rVV10 gives C20Br14N4 in P-1 (at 3 GPa) an atomic volume of 16.6 Å³/atom.
HSE06 gives Sc8ZrP6 in R-3 (1.5 GPa) an atomic volume of 20.1 Å³/atom.
PBEsol predicts that NaLi2AgI4 in Ama2 has an atomic volume of 34.8 Å³/atom.
HSE06 gives Ag6AsPO8 in R3 (under biaxial strain of -4.5% in the (10-10) plane) an atomic volume of 14.0 Å³/atom.